Computed values

PBEsol run on anatase-phase TiO2 doped with 1 Ti-site and 1 interstitial Zn per 16-formula-unit cell, stress-free Pm cell, most stable ordering found, in the frame of the ideal anatase cell with a ≤ b (remark: the same calculation in PBEsol on the r2SCAN+rVV10 structure missed its lab check; functionals give different space groups) finished: electronic contribution to the permittivity along a = 6.72, high-frequency dielectric constant along b = 6.51, cc component of the high-frequency dielectric tensor ε∞ = 6.07
HSE06 run on HfSiO4 (I4_1/amd), N(i) (remark: a lower state may be missing; this method missed its lab check on levels) finished: zero-phonon line (ZPL) for electron capture at q = 0 = 4.12 eV, reorganization energy for electron capture by the q = 0 defect = 1.64 eV, mean energy of the phonons coupled to electron capture by a center of charge 0 = 81 meV, lower bound on the Huang–Rhys factor S for electron capture in charge state 0 = 20.4, classical electron capture barrier for charge state 0 = 0.94 eV, emission maximum assuming radiative electron capture by a center of charge 0 = 2.48 eV
r²SCAN+rVV10 run on pristine Cu(100), O atom (bonded to C, and to Cu of the surface; accepting an H bond from O) of intact adsorbed hexafluoroacetylacetone (enol), θ = 0.99 nm⁻² finished: bond length d(O-C) = 1.32 Å, adsorbate–substrate bond distance d(O–Cu) = 1.98 Å, H-bond distance as acceptor, measured to the H on the donor O = 1.73 Å, Δz above the uppermost heavy atom of the adsorbate-free surface = 2.0 Å
r²SCAN+rVV10 run on antipolar orthorhombic (Pbca) HfO2 with Ca on 3.12% of the cation sites and Nb on 6.25% of the cation sites, stress-free, one quasi-random Hf29Nb2CaO64 cell (remark: not checked against measurements) finished: shortest lattice parameter of the pseudocubic cell = 4.990 Å, pseudocubic lattice parameter bpc, with apc ≤ bpc ≤ cpc = 5.051 Å, maximum pseudocubic lattice parameter = 5.220 Å
ωB97M-V//ωB97X-D3(BJ) run on intermediate of the gas-phase ligand exchange Ni(acac)2 + Al(CH3)3 → Ni(acac)(CH3) + Al(acac)(CH3)2, triplet, with both the old and the new bonds; acac: acetylacetonate (remark: not checked against measurements; a ground state's spin is unsure) finished: enthalpy at 298 K with respect to the infinitely separated reactants = -119.5 kJ mol⁻¹
r²SCAN on HSE06 geometries run on rutile TiO2 (P4_2/mnm), Ir(Ti), charge +3, spin 1, about D2h symmetry, nucleus: O with 3 Ti at 1.94 to 2.00 Å, 4.56 Å from the atom with the most spin, mean of 8 alike (remark: the ground state is unsure) finished: local spin population from Voronoi analysis = 0.005 electrons
RPBE run on O vacancy near the interface of SiO2 on the (0001) and (000-1) faces of 4H-SiC, 2.6 Å into the amorphous SiO2 from interface 2, the C face, (000-1), of 4H-SiC against SiO2, total charge 0, reaction: Si-Si + H2O → Si-OH + H-Si (remark: one path at one site in one model; the top is that of the reactants' approach, before the bond breaks; the reactants have a lower arrangement; the bond breaks after this top; not checked against measurements) finished: ETS − EIS = 0.95 eV
r²SCAN ΔSCF on r²SCAN+rVV10 geometries run on hydroxyl-terminated wurtzite ZnO(0001) with bridging OH at a surface density of 5.6 nm⁻², surface Zn atom (bonded to 4 O; 1.3 Å below the adsorbate-free surface's top heavy atom) beside the adsorbed product of the step O-Sn(OMe)3* + H2O → O-Sn(OH)(OMe)2* + MeOH (earlier: Sn(OMe)4 monomer binds at O-H and loses OMe as MeOH), θ = 0.92 nm⁻² (remark: its lab check passed, but had no case like this; the slab has an unscreened polarization field; the slab's own field lowers the top's lines by roughly 0.2 eV against the substrate's; its calibration, in a metal, may not carry over; the product may have lower forms) finished: Zn 2p3/2 binding energy (referenced to the vacuum level of the adsorbate-free surface, calibrated to one measured line) = 1024.76 eV
r²SCAN + T-matrix and Boltzmann transport run on diamond (C), Y(C), +1 charge state, 1 × 10²⁰ defects per cm³, excluding phonon scattering by free carriers (remark: this method missed its lab check on dopants that give free carriers; rough, as its electronic state depends on the k-points; rough, as a distortion around the defect is nearly unstable; its structure depends on the supercell's size) finished: lattice thermal conductivity at 300 K with defect scattering from the mass difference only = 565 W m⁻¹ K⁻¹, lattice thermal conductivity κL at 300 K including only the force-constant perturbation of the defect = 440 W m⁻¹ K⁻¹
r²SCAN-D4/SMD//B3LYP-D4 with no outer waters run on the aqueous equilibrium [Ge(OH)4] + C6H5NO2 ⇌ [Ge(C6H4NO2)(OH)3(H2O)], ligand, in any protonation state: picolinate (remark: not checked against measurements, and ωB97M-V/SMD's mean absolute error on binding constants is 9.3 log units) finished: log Keq at 25 °C = -1.1
r²SCAN run on In2O3 in the amorphous phase, In atom (bonded to 5 O; 3.74 Å from the defect) at interstitial H (charge -1; as a hydroxyl; nearest metals In at 2.5 Å, In at 2.6 Å, In at 2.8 Å, In at 2.9 Å and In at 3.0 Å) (remark: such values missed their lab check, which had only other elements; a learned potential made the glass; it may ionize in a larger cell; metals trap two of the electrons, and in HSE06 such forms are almost never as stable as charge +1; includes a lasting rearrangement of the glass) finished: ¹¹⁵In NQCC (C_Q) = 165 MHz, η (EFG) = 0.73
r²SCAN run on amorphous In-Ga-Zn-O (In:Ga:Zn = 2:1:3), O atom (bonded to 3 Zn; 3.60 Å from the defect) at an O vacancy (charge +2; the missing O was bonded to 2 In and 1 Zn; nearest metals Zn at 2.3 Å, In at 2.3 Å, In at 2.8 Å, In at 3.1 Å and In at 3.2 Å) (remark: such values missed their lab check; a learned potential made the glass) finished: C_Q(¹⁷O) = 4.78 MHz, η (EFG) = 0.56
HSE06+rVV10 on r²SCAN+rVV10 geometries run on one Li atom on free-standing pristine monolayer 1H-WSe2, at 6% biaxial tension (remark: the same calculation in r2SCAN+rVV10 missed its lab check) finished: −ΔE_ads at the most stable site, relative to the free atom = 2.15 eV, ETS − E_free atom for penetration through the sheet = -0.17 eV
rev-vdW-DF2 run on SiHCl3 adsorbed on Si-terminated Mo3Si(110) precovered with 8.9 Si per nm², 1.35 nm² cell (remark: this method missed its lab check on clean surfaces) finished: Ead (negative = bound) = -0.47 eV
LAK ΔSCF on r²SCAN geometries run on amorphous ternary oxide containing indium and zinc in a mole ratio of 1 to 5, Zn atom (with a share of the trapped electrons; neighbours O at 1.94, 1.97 and 2.01 Å; nearest metal In at 2.50 Å; 3.86 Å from the defect) at interstitial H (charge -1; as a hydroxyl; nearest metals Zn at 2.5 Å, Zn at 2.6 Å, Zn at 2.6 Å, Zn at 2.7 Å and In at 2.7 Å) (remark: not checked against measurements; a learned potential made the glass; it may ionize in a larger cell; metals trap two of the electrons, and in HSE06 such forms are almost never as stable as charge +1; includes a lasting rearrangement of the glass; without the cell's charged background, about 0.2 eV higher per unit of positive charge) finished: Zn 2p XPS binding energy shift vs. the mean over Zn atoms in the defect-free film = -0.21 eV
LAK on r²SCAN geometries run on amorphous In-Ga-Zn-O (In:Ga:Zn = 1:2:1), H atom (neighbours Zn at 1.71 Å (which has 3 O), In at 1.98 Å (4 O); nearest O at 2.72 and 2.80 Å) at an O vacancy holding one H (charge 0; as H on metal; the missing O was bonded to 1 In, 1 Ga and 1 Zn; nearest metals Zn at 1.7 Å, Ga at 2.0 Å, In at 2.6 Å, Ga at 3.1 Å and Ga at 3.3 Å) (remark: a learned potential made the glass; it may ionize in a larger cell; this form is never the stable one in HSE06) finished: spin-up minus spin-down s-electron count in the atomic PAW sphere = 0.022 electrons
r²SCAN on HSE06 geometries run on m-ZrO2, Se(O), charge -1, spin 1/2, on the O site with 3 Zr at a mean 2.09 Å, about C1 symmetry, nucleus: Zr with 7 O at 2.04 to 2.34 Å and 1 Se at 3.42 Å, 4.03 Å from the atom with the most spin (remark: hardly checked against measurements for such a metal; much of the isotropic part may be the PAW potential's error; the isotropic part is numerically unsure by about 3 MHz; the orbital term is left out, and may be large; the isotropic part lacks core polarization; in a test radical the isotropic part was over 25% off the all-electron value) finished: isotropic hyperfine parameter a for zirconium-91 = 3.21 MHz
HSE06 on r²SCAN geometries run on amorphous Ga-Zn oxide (Ga:Zn = 1:2), H atom (neighbours Ga at 1.59 Å (which has 3 O), Zn at 1.74 Å (3 O); nearest O at 2.35 and 2.52 Å) at interstitial H (charge -1; as H on metal; nearest metals Ga at 1.6 Å, Zn at 1.7 Å, Zn at 2.8 Å, Ga at 3.1 Å and Zn at 3.4 Å) (remark: such values missed their lab check, which had only other elements; a learned potential made the glass; usually not the lowest form at this charge; includes a lasting rearrangement of the glass) finished: ²H quadrupole coupling C_Q (eQV_zz/h) = 0.074 MHz, η (EFG) = 0.41
RPBE on rescaled r²SCAN geometries run on Pd2Al3 (P-3m1), freestanding [10-10]-oriented nanowire, 0.64 nm in diameter,, 15 atoms/cell, cell formula Al9Pd6 (remark: not checked against measurements; partly reconstructed from the ideal cut) finished: excess energy with respect to bulk at 0 K = 0.811 eV per atom, energy relative to bulk, normalised to the nominal surface area (T = 0 K) = 1.28 J m-2
HSE06 run on AlN, Tc(Al), total spin moment of 0 μB in the 0 charge state and 1 μB in the -1 charge state, with a metastable structure in the -1 charge state (remark: such values missed their lab check) finished: Franck–Condon shift dFC in charge state 0, from the geometry of charge state -1 = 0.79 eV, Huang–Rhys factor in charge state 0, starting from the geometry of charge state -1 = 12, effective phonon energy ħΩ in charge state 0, along the 0/-1 configuration coordinate = 57 meV, Franck–Condon shift dFC in charge state -1, from the geometry of charge state 0 = 0.74 eV, Huang–Rhys factor in charge state -1, starting from the geometry of charge state 0 = 12, effective phonon energy ħΩ in charge state -1, along the 0/-1 configuration coordinate = 53 meV
PBEsol on HSE06 geometries run on beta-Ga2O3, C(O)–Fe(Ga) complex, charge +3, spin 2, on the Ga site with 6 O at a mean 2.00 Å and the O site with 3 Ga at a mean 1.87 Å, about Cs symmetry, nucleus: O with 1 C at 1.29 Å and 1 Ga at 1.96 Å, 2.71 Å from the atom with the most spin, mean of 2 alike (remark: the sign means little, as η is near 1) finished: ¹⁷O quadrupole coupling constant = -7.15 MHz
r²SCAN ΔSCF run on InP, O(P)–O(P) complex, charge 0, atom: O with 4 In at 2.20 to 2.70 Å, part of the defect (remark: such values missed their lab check; one k-point can split like atoms by about 0.3 eV) finished: O 1s core-level shift with respect to O_P in the +1 charge state = -0.81 eV, initial-state term of ΔEB(O 1s) (reference: O on the P site, defect charge +1) = -0.94 eV, final-state contribution to the O 1s core-level shift relative to O on the P site in charge state +1 = 0.13 eV
rev-vdW-DF2 run on atomic Cl adsorbed on Si-terminated tetragonal WSi2(112) precovered with 4.8 Cl per nm², 1.24 nm² cell (remark: the surface itself rearranges) finished: shortest Cl–Si bond length between adsorbate and surface = 2.20 Å, shortest Cl–W bond length between adsorbate and surface = 2.55 Å
r²SCAN run on ZnInGaO4 (R3m), Gd(Ga), ordered structure, neutral charge state finished: Gd off-site displacement Δr = 0.05 Å
transition-state theory on HSE06-D3(BJ)//r²SCAN+rVV10 run on (0001) β-Si3N4 bearing 6.0 Si-H bonds and 6.0 NH groups per nm², etch step (*N)2(*NH)SiH + H2O(g) → (*N)(*NH)SiH(OH) + *NH (H2O breaking the Si-N back bond (to *N)), A_cell = 1.50 nm² (remark: r2SCAN+rVV10 missed its lab check on barriers) finished: decadic logarithm of the barrier-crossing frequency per vacant site in s⁻¹ from the gas at 1 Torr and 25 °C = -16.9, decadic logarithm of the barrier-crossing frequency per vacant site in s⁻¹ from the gas at 1 Torr and 250 °C = -8.9, decadic logarithm of the barrier-crossing frequency per vacant site in s⁻¹ from the gas at 1 Torr and 600 °C = -4.5, log10 of the elementary-step rate constant in s⁻¹ from the adsorbed state at T = 25 °C = -12.2, log10 of the elementary-step rate constant in s⁻¹ from the adsorbed state at T = 250 °C = -2.0, log10 of the elementary-step rate constant in s⁻¹ from the adsorbed state at T = 600 °C = 3.5
HSE06 run on Sb on Si's site near the interface of pseudomorphic Si0.75Ge0.25 on Si(001), 2.0 Å into the Si from interface 1, at a site bonded to 4 Si, Fermi level at the VBM of Si0.75Ge0.25, against rhombohedral Sb and Si (remark: one site in one model; not checked against measurements) finished: E_form(q = +1) = 0.33 eV
r²SCAN with semicore states run on amorphous In-Ga-Zn oxide (In:Ga:Zn = 3:1:1), In atom (bonded to 6 O at 2.07 to 2.34 Å), defect-free, quenched sample 6 (remark: such values missed their lab check, which had only other elements; a learned potential made the glass) finished: ¹¹⁵In NQCC (C_Q) = -256 MHz
rev-vdW-DF2 run on bare Ta(110), ordered monolayer of the phosphonic acid C10H6F17O3P (R-PO(OH)2 → RPO3* + H2, R = 1H,1H,2H,2H-perfluorodecyl), 3.26 molecules per nm², 1 per cell (remark: this kind of calculation missed its lab check; such tilts were far too large) finished: off-normal tilt of the molecular chains = 35 °
HSE06 on r²SCAN geometries run on amorphous ternary oxide containing gallium and zinc in a mole ratio of 1 to 1, O atom (bonded to 2 Ga and 1 Zn; 3.16 Å from the defect) at an O vacancy with one H 2.2 Å away (charge -1; as H on metal; the missing O was bonded to 1 Ga and 3 Zn; the metals nearest to the vacant site are Zn at 1.5 Å, Zn at 1.9 Å, Zn at 2.1 Å, Ga at 2.3 Å and Ga at 3.4 Å) (remark: such values missed their lab check; a learned potential made the glass; the structure isn't a minimum in HSE06; metals trap two of the electrons) finished: C_Q(¹⁷O) = -5.59 MHz
HSE06 on r²SCAN geometries run on amorphous ternary oxide containing indium and gallium in a mole ratio of 1 to 2, In atom (bonded to 5 O; 2.93 Å from the defect) at an O vacancy with one H 4.3 Å away (charge +1; as H on metal; the missing O was bonded to 1 In and 2 Ga; the metals nearest to the vacant site are Ga at 1.9 Å, In at 2.0 Å, Ga at 2.3 Å, In at 2.9 Å and Ga at 3.5 Å) (remark: such values missed their lab check, which had only other elements; a learned potential made the glass) finished: ¹¹⁵In NQCC (C_Q) = 281 MHz
r²SCAN + one-dimensional multiphonon theory with HSE06 coupling run on c-BN, H(i), overall spin moment 0 μB when the defect charge is +1, 1 μB when it is 0 (remark: from an extrapolated curve; such values missed their lab check badly, and real capture can be far faster) finished: electron-capture cross section of the +1 charge state at 300 K, direct multiphonon process = 3e-14 cm²
rev-vdW-DF2 run on one Rh atom filling a single Ni vacancy 4.3 Å beneath the Al-terminated (100) facet of NiAl finished: height h of Rh above the top atoms of the bare surface = -4.27 Å, displacement Δr of Rh from its nominal lattice site = 0.03 Å, r(Rh–nearest Al) = 2.53 Å, r(Rh–nearest Ni) = 2.87 Å, Bader charge on Rh = -2.51 e, maximum displacement of the host atoms = 0.07 Å